DFT results

According to GGA-PBEsol, GaAl4As5 (Cm) (remark: without LO-TO splitting) has a highest optical phonon frequency at Γ of 365 cm-1.